First-principles data

## P42/nmc tetragonal ZrO2 containing 6.25% lutetium and 6.25% niobium on the metal sites, stress-free, one quasi-random Zr28Lu2Nb2O64 cell
r2SCAN meta-GGA results
remark: not checked against measurements
average high-frequency dielectric constant ε_∞: 5.08

## surface decomposition of SiBrCl* to SiBr* + Cl* on the Si termination of tetragonal-phase WSi2(112)
harmonic transition-state theory on rev-vdW-DF2 results
remark: this method missed its lab check on barriers
log10 k_fwd (s⁻¹) at 200 °C: 9.5
log10 k_fwd (s⁻¹) at 300 °C: 10.0
log10 k_fwd (s⁻¹) at 400 °C: 10.4
log10 k_b (s⁻¹ per site, unit coverages) at 300 °C: 7.5